Pb₆Se₃STe₂ (C2)
functional: PBEsol
energy relative to the composition-weighted average of Pb₃S₂Te and Pb₃Se₂Te in their Immm forms: 1.078 meV/atom